| crystal | system | method | remark | Et − Ev (+1/0), 4H-SiC [eV] | Et − Ev (0/-1), 4H-SiC [eV] |
|---|---|---|---|---|---|
| interstitial H near the interface of SiO2 on 4H-SiC(1-100) | 5.6 Å into the amorphous SiO2 from interface 2, bonded to 1 O at charge +1, bonded to 1 Si at charge -1 | r2SCAN meta-GGA | one site in one model; a metastable level in HSE06; the H stays a proton, with its electrons on the stack's own atoms; the same calculation in HSE06 missed its lab check | 2.24 | 1.16 |